Simulation summary

## SiH2 adsorbed on the Ru (0001) facet
rev-vdW-DF2 results
net QTAIM charge on the adsorbate: 0.32 e
work function change upon adsorption at one adsorbate per 1.02 nm²: -0.18 eV
highest harmonic vibrational frequency of the adsorbate: 2114 cm-1